Relaxed structures from a DFT study of Ir on Ga's site in GaAlAs2 (P-4m2)

They can include metastable forms and reference structures, such as a clean host or a free molecule. Learned potentials proposed many of the starting structures, and made any amorphous part.

A periodic cell (Al12As24Ga11Ir, charge -1, atomic moments summing to 2 μB), relaxed in DD-RSH-CAM:
48
Lattice="-4.0142 -8.0284 -5.6691 4.0142 -8.0284 5.6691 -8.0284 4.0142 5.6691" pbc="T T T"
Al -2.034 -10.049 -2.851
Al -5.995 -6.012 -2.857
Al -2.03 -6.007 -2.848
As -2.008 -8.028 -1.451
As -2.005 -12.055 -1.44
As -6.023 -8.027 -1.447
As -6.016 -4.013 -1.431
As -1.999 -4.003 -1.44
Ir -0.002 -16.051 0.001
Ga -0.004 -12.056 0.002
Ga -4.014 -8.028 -0.006
Ga -0.006 -8.026 -0.003
Ga -8.034 -4.01 -0.008
Ga -4.007 -4.012 -0.004
Ga -0.004 -4 0.005
As 0.006 -14.067 1.405
As -4.014 -10.034 1.42
As 0.003 -10.035 1.417
As -8.033 -6.019 1.429
As -4.011 -6.021 1.426
As 0.006 -6.022 1.422
As -8.033 -2.006 1.432
As -4.009 -2.008 1.429
As 0.004 -1.986 1.4
Al -6.014 -10.064 2.848
Al -2.003 -10.039 2.828
Al 2.001 -10.012 2.843
Al 2.004 -6.054 2.85
Al -6.024 -6.028 2.83
Al -2 -6.025 2.832
Al -6.02 -2 2.828
Al -1.978 -2.012 2.814
As -6.027 -8.036 4.228
As -2.018 -8.034 4.234
As -6.024 -4.014 4.227
As -2.012 -4.016 4.234
As -6.025 0.006 4.228
As -6.043 -12.042 4.266
As 2.032 -8.038 4.262
Ga -4.021 -8.028 5.67
Ga 0.009 -8.033 5.657
Ga -4.016 -4.015 5.67
Ga 0.003 -4.02 5.668
Ga -4.017 0.001 5.668
As -4.014 -6.022 7.103
As 0.003 -6.029 7.095
As -4.013 -2.008 7.101
Al -1.997 -5.992 8.515

A periodic cell (Al12As24Ga11Ir, charge -2, atomic moments summing to 1.4 μB), relaxed in DD-RSH-CAM:
48
Lattice="-4.0142 -8.0284 -5.6691 4.0142 -8.0284 5.6691 -8.0284 4.0142 5.6691" pbc="T T T"
Al -5.938 -6.015 -2.878
Al -2.026 -10.066 -2.829
Al -2.031 -5.993 -2.831
As -1.998 -12.076 -1.43
As -6.015 -8.024 -1.447
As -2.001 -8.03 -1.446
As -6.012 -4.017 -1.436
As -1.992 -3.985 -1.43
Ga 0.003 -12.09 0.017
Ga -8.025 -8.028 -0.002
Ga -4.011 -8.03 -0.006
Ga -0.008 -8.027 -0.004
Ga -8.044 -4.007 -0.015
Ga -4.01 -4.004 -0.007
Ga -0.001 -3.961 0.023
As 0.06 -14.136 1.387
As -0.008 -10.052 1.392
As -4.021 -10.038 1.43
As -8.024 -6.019 1.436
As -4.009 -6.017 1.427
As -0.012 -6.005 1.391
As -8.021 -2.004 1.445
As -3.984 -2.006 1.437
As 0.063 -1.927 1.401
Al -1.998 -10.041 2.828
Al 1.982 -10.015 2.824
Al -6.021 -6.034 2.834
Al -1.995 -6.028 2.833
Al 1.979 -6.044 2.821
Al -6.001 -1.989 2.83
Al -1.921 -2.007 2.801
Al -6.017 -10.105 2.881
As -6.025 -8.042 4.23
As -2.028 -8.035 4.239
As 1.935 -8.027 4.158
As -6.021 -4.012 4.228
As -2.01 -4.016 4.23
As -6.02 0.013 4.234
As -6.105 -12.043 4.346
Ir 3.86 -8.037 5.607
Ga -4.021 -8.026 5.673
Ga 0.007 -8.029 5.658
Ga -4.014 -4.017 5.673
Ga 0.004 -4.026 5.669
As -4.005 -6.02 7.113
As 0.016 -6.027 7.112
As -4.009 -2.01 7.105
Al -1.986 -5.954 8.549

A periodic cell (Al12As24Ga11Ir, charge -4), relaxed in DD-RSH-CAM with forces of up to 0.10 eV/Å left:
48
Lattice="-4.0142 -8.0284 -5.6691 4.0142 -8.0284 5.6691 -8.0284 4.0142 5.6691" pbc="T T T"
Al -5.947 -5.975 -2.897
Al -2.1 -10.054 -2.838
Al -2.08 -5.946 -2.817
As -6.015 -8.003 -1.464
As -2.005 -8.006 -1.456
As -2.006 -12.08 -1.442
As -6.006 -3.988 -1.421
As -1.953 -3.962 -1.378
Ga -0.029 -12.063 0.046
Ga -8.021 -8.031 -0.004
Ga -4.008 -8.027 -0.007
Ga -0.014 -7.997 0.005
Ga -8.046 -4.008 -0.014
Ga -4.005 -3.991 -0.004
Ga 0.044 -3.872 0.11
As 0.032 -14.074 1.393
As -4.053 -10.032 1.424
As -0.029 -10.003 1.403
As -4.031 -6.01 1.434
As -0.015 -5.99 1.42
As -4.003 -1.991 1.44
As 0.014 -1.829 1.383
As -8.062 -6.023 1.451
As -8.061 -1.999 1.454
Al -2.029 -10.024 2.825
Al -6.05 -6.042 2.845
Al -2.011 -6.041 2.843
Al -6.03 -1.968 2.831
Al -1.931 -2.007 2.796
Al -6.046 -10.109 2.914
Al 1.958 -9.986 2.869
Al 1.964 -6.119 2.892
As -2.035 -8.042 4.248
As -6.032 -4.004 4.225
As -2.022 -4.023 4.233
As -6.028 0.03 4.25
As -6.046 -12.053 4.309
As 2.151 -8.067 4.269
As -6.057 -8.036 4.254
Ir -7.987 -11.958 5.643
Ga 0.124 -8.064 5.561
Ga -4.028 -8.017 5.678
Ga -4.017 -4.016 5.682
Ga 0.01 -4.031 5.665
As 0.03 -6.064 7.06
As -4.022 -6.019 7.137
As -4.036 -2.008 7.129
Al -1.952 -5.947 8.529

A periodic cell (Al12As24Ga11Ir, charge -3, atomic moments summing to 0.7 μB), relaxed in DD-RSH-CAM:
48
Lattice="-4.0142 -8.0284 -5.6691 4.0142 -8.0284 5.6691 -8.0284 4.0142 5.6691" pbc="T T T"
Al -5.948 -5.997 -2.883
Al -2.064 -10.062 -2.832
Al -2.065 -5.974 -2.831
As -6.02 -8.012 -1.454
As -1.996 -8.017 -1.452
As -1.991 -12.081 -1.433
As -6.002 -3.998 -1.435
As -1.958 -3.974 -1.403
Ga -4.007 -8.024 -0.017
Ga -0.009 -8.018 0.002
Ga -8.036 -4.011 -0.018
Ga -4.005 -3.997 -0.016
Ga 0.011 -12.136 0.057
Ga 0.047 -3.879 0.084
As 0.026 -14.194 1.386
As 0.003 -10.051 1.397
As -4.018 -10.028 1.407
As -8.047 -6.023 1.438
As -4.026 -6.011 1.421
As -0.005 -5.987 1.399
As -8.049 -1.998 1.438
As -4.009 -2.005 1.441
As 0.022 -1.833 1.407
Al -2 -10.035 2.818
Al -6.041 -6.037 2.836
Al -2.006 -6.029 2.824
Al -6.03 -1.977 2.829
Al -1.943 -2.003 2.802
Al -6.008 -10.099 2.859
Al 1.98 -9.985 2.866
Al 1.975 -6.091 2.864
As -6.04 -8.046 4.233
As -2.042 -8.034 4.228
As -6.03 -4.006 4.224
As -2.019 -4.022 4.226
As -6.019 0.031 4.233
As -6.019 -12.033 4.281
As 1.989 -8.04 4.261
Ga 0.009 -8.036 5.645
Ga -4.027 -8.019 5.665
Ga -4.017 -4.019 5.673
Ga 0.007 -4.03 5.661
Ga -4.009 -0.003 5.664
As -4.02 -6.017 7.121
As 0.015 -6.035 7.094
As -4.022 -2.014 7.112
Al -1.978 -5.942 8.525
Ir -4.032 -4.008 11.209

A periodic cell (Al12As24Ga11Ir), relaxed in DD-RSH-CAM:
48
Lattice="-4.0142 -8.0284 -5.6691 4.0142 -8.0284 5.6691 -8.0284 4.0142 5.6691" pbc="T T T"
Al -5.982 -6.055 -2.858
As -6.032 -4.033 -1.452
As -2.002 -12.071 -1.427
As -6.018 -8.028 -1.422
As -1.99 -8.033 -1.398
As -2.013 -3.987 -1.442
Ga -4.011 -12.044 0.001
Ga -8.029 -8.019 -0.003
Ga -4.016 -8.033 0.009
Ga -8.056 -4.014 0.003
Ga -4.017 -4.012 -0.005
Ga -0.007 -3.957 0
As 0.097 -14.205 1.413
As -0.014 -10.073 1.41
As -8.007 -6.021 1.435
As -4.006 -6.019 1.426
As -0.025 -5.983 1.399
As -7.998 -2.006 1.434
As -3.975 -2.002 1.423
As 0.118 -1.873 1.437
As -4.046 -10.052 1.451
Al -2.017 -10.049 2.828
Al -6.006 -6.023 2.834
Al -2.005 -6.013 2.835
Al -5.987 -2.001 2.829
Al -1.946 -1.979 2.817
Al -6.071 -10.061 2.865
Al -9.98 -6.025 2.884
Al -9.992 -2.016 2.87
As 1.984 -8.001 4.093
As -6.018 -8.036 4.232
As -2.002 -8.035 4.224
As -6.017 -4.013 4.231
As -1.994 -4 4.222
As -6.024 0.002 4.235
As -6.186 -12.044 4.363
Ir 3.825 -8.049 5.625
Ga -8.02 -8.084 5.665
Ga -4.007 -8.034 5.667
Ga 0.008 -8.024 5.667
Ga -8.022 -4.013 5.674
Ga -4.013 -4.01 5.662
As -4.008 -6.021 7.077
As -0.007 -6.012 7.119
As -4.018 -2.002 7.075
Al -6.042 -1.969 8.434
Al -6.029 -6.033 8.45
Al -2.04 -6.005 8.535

A periodic cell (Al12As24Ga11Ir, charge -2), relaxed in DD-RSH-CAM:
48
Lattice="-4.0142 -8.0284 -5.6691 4.0142 -8.0284 5.6691 -8.0284 4.0142 5.6691" pbc="T T T"
Al -2 -10.062 -2.8
Al -6.017 -5.998 -2.84
Al -2.05 -6.011 -2.824
As -1.979 -12.083 -1.415
As -6.033 -8.01 -1.436
As -1.992 -8.029 -1.426
As -6.01 -3.987 -1.434
As -1.97 -3.977 -1.423
Ga -4.015 -8.025 -0.012
Ga -0.001 -8.027 0.002
Ga -8.042 -4.02 -0.02
Ga -4.007 -4.002 -0.015
Ga 0.034 -12.197 0.078
As 0.021 -10.077 1.408
As -4.023 -10.033 1.41
As -8.032 -6.026 1.431
As -4.027 -6.016 1.42
As -0.012 -5.969 1.389
As -8.054 -2.007 1.426
As -4.009 -2.002 1.427
As -0.033 -14.268 1.456
As 0.07 -1.803 1.453
Al -6.022 -10.122 2.843
Al -1.999 -10.033 2.81
Al -6.038 -6.053 2.838
Al 1.971 -6.053 2.829
Al -2.011 -6.015 2.819
Al -6.034 -1.993 2.821
Al -1.959 -1.971 2.803
Al 2.009 -9.978 2.855
As -6.037 -8.078 4.229
As -2.032 -8.027 4.217
As 1.988 -7.997 4.247
As -6.029 -4.018 4.218
As -2.011 -4.003 4.212
As -6.017 0.019 4.222
As -6.031 -12.084 4.269
Ga 0.005 -8.032 5.64
Ga -4.023 -8.028 5.657
Ga -4.017 -4.018 5.662
Ga 0.004 -4.025 5.66
Ga -4.015 -0.005 5.665
Ga -7.979 0.148 5.735
As -4.014 -6.022 7.096
As 0.005 -6.037 7.077
As -4.028 -2.018 7.097
Al -1.981 -5.978 8.491
Ir -4.043 -4.022 11.244

A periodic cell (Al12As24Ga11Ir, charge -1, atomic moments summing to 0.7 μB), relaxed in DD-RSH-CAM:
48
Lattice="-4.0142 -8.0284 -5.6691 4.0142 -8.0284 5.6691 -8.0284 4.0142 5.6691" pbc="T T T"
Al -5.972 -6.033 -2.86
As -2.004 -3.985 -1.457
As -2.001 -12.072 -1.445
As -6.023 -8.023 -1.434
As -1.99 -8.029 -1.426
As -6.01 -4.018 -1.449
Ga -4.012 -8.027 -0.008
Ga -8.043 -4.013 -0.021
Ga -4.01 -4.008 -0.011
Ga -0.005 -3.943 -0.004
As 0.052 -14.209 1.417
As 0.009 -10.073 1.393
As -4.013 -10.038 1.422
As -8.005 -6.018 1.426
As -3.999 -6.018 1.419
As -0.008 -5.982 1.382
As -8.004 -2.01 1.426
As -3.976 -2.004 1.421
As 0.09 -1.865 1.439
Al -1.993 -10.044 2.819
Al -6.005 -6.035 2.827
Al -1.992 -6.02 2.825
Al -10.017 -2.008 2.838
Al -5.991 -1.994 2.822
Al -1.94 -1.984 2.812
Al -6.017 -10.104 2.855
Al -9.995 -6.031 2.857
As 1.939 -8.001 4.135
As -6.018 -8.054 4.215
As -2.018 -8.034 4.222
As -6.013 -4.015 4.219
As -1.995 -4.009 4.216
As -6.017 0.015 4.221
As -6.114 -12.055 4.33
Ir 3.844 -8.05 5.61
Ga -8.022 -8.101 5.659
Ga -4.017 -8.035 5.659
Ga 0.004 -8.029 5.652
Ga -8.024 -4.014 5.66
Ga -4.008 -4.015 5.657
Ga 0.007 -4.021 5.665
Ga -4.016 0.004 5.665
As -3.989 -6.023 7.082
As 0.019 -6.026 7.095
As -3.999 -2.011 7.082
Al -6.031 -1.998 8.446
Al -6.012 -6.004 8.464
Al -1.984 -5.972 8.519
